Simulation summary

rev-vdW-DF2 run on elementary step AlH(CH3)2Cl* + * → Al(CH3)2Cl* + H* on θ-CuAl2(001) with Al termination finished: stretched Al-H bond length in the TS geometry (bond breaking) = 3.71 Å, magnitude of the TS imaginary frequency with the slab atoms held fixed = 397 cm⁻¹, net adsorbate charge at the transition state from Bader analysis = -1.12 e, ZPVE correction to the forward barrier height = -0.05 eV
r2SCAN+rVV10 run on wurtzite GaN alloyed with B at 8.33% of the cation sites, (0001) epitaxial film, -3% biaxial strain, alloy modeled by one Ga44B4N48 SQS (remark: not checked against measurements) finished: static dielectric tensor component ε_11 = ε_22 at constant strain (3 ∥ c) = 8.95, ε_∥(0) for E ∥ c at fixed strain = 10.88
transition-state theory on r2SCAN+rVV10 run on bare Ge(100), with buckled dimers (p(2×2)), etch step CH3F(g) → CH3 (on 1 Ge) + F (on 1 Ge) (CH3F breaking its C-F bond), 1.28 nm² cell (remark: not checked against measurements) finished: log10 of the pseudo-first-order rate constant in s⁻¹ per free site, from the gas at 1 Torr and 25 °C = 0.6, log10 of the pseudo-first-order rate constant in s⁻¹ per free site, from the gas at 1 Torr and 250 °C = 1.2, log10 of the pseudo-first-order rate constant in s⁻¹ per free site, from the gas at 1 Torr and 600 °C = 1.7, log10 k (k in s⁻¹) at 25 °C, starting from the adsorbed state = 4.5, log10 k (k in s⁻¹) at 250 °C, starting from the adsorbed state = 7.7, log10 k (k in s⁻¹) at 600 °C, starting from the adsorbed state = 9.5
r2SCAN with semicore states run on amorphous In-Ga-Zn oxide (In:Ga:Zn = 1:3:6), O atom (bonded to 3 Ga at 1.87 to 1.91 Å), defect-free, quenched sample 3 (remark: such values missed their lab check; a learned potential made the glass) finished: NQCC C_Q for ¹⁷O = 5.65 MHz
RPBE//r2SCAN+rVV10 run on clean (110) surface of rutile-phase TiO2 following HCl adsorption to a coverage of 1.7 molecules/nm², reaction HCl(g) → HCl(surface, split or whole), 1.15 nm² slab cell (remark: not checked against measurements; sensitive to the slab's thickness) finished: average reaction energy from zero to this coverage = -0.66 eV, avg. reaction energy, initial coverage 0.9 nm⁻², final coverage as stated = -0.62 eV
HSE06 + one-dimensional multiphonon theory run on monoclinic indium gallium zinc oxide [No. 10], complex of a fluorine interstitial and a hydrogen interstitial, ordered-cation model, N↑ − N↓ equivalent to 1 μB at q = +1 and 0 μB at q = 0 (remark: the same atoms are lower as another defect; other routes probably dominate; such values missed their lab check badly, and real capture can be far faster) finished: electron capture cross section by direct multiphonon emission at 300 K for the defect in charge state +1 = 1.7e-17 cm², electron capture cross section by direct multiphonon emission at 150 K for the defect in charge state +1 = 5.6e-18 cm², electron capture cross section by direct multiphonon emission at 450 K for the defect in charge state +1 = 3.2e-17 cm², direct multiphonon electron capture coefficient at 300 K for the defect in charge state +1 = 4e-10 cm³/s, E_a of the electron capture cross section around 300 K, defect initially in charge state +1 = 0.05 eV
r2SCAN meta-GGA run on HfO2 (Pca2₁) doped with Ce at 6.25% of the cation sublattice, (111) film with ε_xx = ε_yy = -2% in the film plane, one Hf30Ce2O64 SQS supercell, homogeneous reversal via space group Pbcm, O atoms traversing the cation planes (remark: not checked against measurements) finished: energy barrier to polarisation reversal, ΔE_b = 160.9 meV per formula unit, energy difference between the reversed and initial states at fixed dopant positions = 6.0 meV per formula unit, spontaneous polarisation along c, taken as half the switched charge = 68.9 μC cm⁻²
r2SCAN+rVV10 run on one Zr atom on defect-free freestanding single-layer 1H-MoSe2 (remark: this method missed its lab check; a lower state that displaces an atom of the sheet isn't counted) finished: E_b at the lowest-energy site, relative to the free atom (positive = bound) = 3.12 eV, energy change on moving one Zr atom from the bulk to its most stable site = 2.84 eV
r2SCAN meta-GGA run on interstitial O2 in a-InGaZnO with In:Ga:Zn = 3:1:2, at a site beside a void where it rests at charge 0 as a triplet O2 molecule, with O bonded to Zn at 2.48 Å, and O bonded to In at 2.46 Å (remark: a learned potential made the glass; not checked against measurements, and a related check on crystals missed; one site in one model) finished: effective two-electron correlation energy (U_eff) = 0.21 eV
r2SCAN meta-GGA run on H at the coincidence interface of Ru(0001) with Ti-terminated TiN(111), one solute atom per 1.01 nm², matched at 16:13 surface cells, rotated by 13.9°, TiN strained by 0.3% and 0.3% (remark: this method missed its lab check; an idealized interface, with no sites tried inside the TiN; the conductor would break within itself first) finished: ΔW_sep per solute atom (Rice-Wang), solute on the Ru fracture surface, negative for embrittlement = -0.46 eV, ΔW_sep per unit area, solute staying with the Ru slab on separation = -0.07 J m⁻²
ωB97M-V//PBE0-D3(BJ) run on gas-phase reaction InMe2(OH) → InMe2 + OH (remark: not checked against measurements) finished: bond dissociation enthalpy at 298 K = 391.2 kJ mol⁻¹, reaction Gibbs free energy at 298 K and 1 bar = 346 kJ mol⁻¹, reaction Gibbs free energy at 500 K and 1 bar = 315 kJ mol⁻¹, reaction Gibbs free energy at 700 K and 1 bar = 285 kJ mol⁻¹
r2SCAN with semicore states run on amorphous In-Ga-O with In:Ga = 1:2, Ga atom (bonded to 5 O at 1.86 to 2.03 Å), pristine, quenched model 2 (remark: such values missed their lab check; a learned potential made the glass) finished: ⁷¹Ga quadrupolar coupling constant C_Q = -8.7 MHz